Crystal	Symmetry	Theory	Remark	top zone-centre optical mode [cm^-1]
Mg2BaCs2S4	C2/m	PBEsol	without LO-TO splitting	381